DFT results

formula  space group  system  functional  remark  result
alpha-quartz germanium dioxide  -  phosphorus at the germanium position, charge +1, C2 symmetry, local vibrational mode: the 3rd highest of 9  r²SCAN  -  kinetic energy distribution (KED) fraction for the P atom in the defect 0.29; proportion of the vibrational mode's kinetic energy carried by an O neighbour 1.54 Å away from the P of the defect (greatest share of 3 such neighbours) 0.28; fractional contribution to the mode's kinetic energy from the 2nd largest contributor of 3 oxygen atoms 1.54 Å from the defect's phosphorus 0.26; proportion of the vibrational mode's kinetic energy carried by an O neighbour 1.54 Å away from the P of the defect (3rd greatest share of 3 such neighbours) 0.06; tilt of the defect P atom's oscillation direction away from the c-axis 71 °
4H-silicon carbide  P63mc  complex of magnesium at the silicon position and gallium at the silicon position, 4H polytype, charge -1, Cs symmetry, local vibrational mode: the highest of 3, mostly of atoms other than the defect's Mg, in a phonon gap  r²SCAN  the ground state's spin is unsure  fractional contribution to the mode kinetic energy from a C neighbour 2.05 Å away from the Mg of the defect 0.41; squared amplitude of the normalized mass-weighted eigenvector on a C atom close to the defect 0.19; kinetic energy distribution (KED) fraction for the Mg atom in the defect 0.05
carbon  Fd-3m  complex of interstitial carbon and interstitial carbon, charge -1, C1 symmetry, local vibrational mode: the 3rd highest of 9 found about its light atoms, mainly a stretch of C-C  r²SCAN  -  kinetic-energy weight of the mode on the defect C more distant from its closest C 0.54; E_kin(atom)/E_kin(mode) for one C at 1.35 Å from the defect C 0.39; E_kin(atom)/E_kin(mode) for one C at 1.42 Å from the defect C 0.02; angle of the eigenvector from a ⟨110⟩ direction on the defect's C with the longer distance to its nearest C 24 °
C-type scandium oxide  -  complex of hydrogen at an interstitial site and fluorine at the oxygen position, charge 0, C1 symmetry, local vibrational mode: the 3rd highest of 3  r²SCAN  -  kinetic energy distribution (KED) fraction for the H atom in the defect 0.87; fraction of the mode's kinetic energy on one O atom 2.31 Å from the defect H atom 0.02; fraction of the mode's kinetic energy on one O atom 2.44 Å from the defect H atom 0.02; angle of the mode eigenvector to a ⟨111⟩ axis at the defect's hydrogen atom 7 °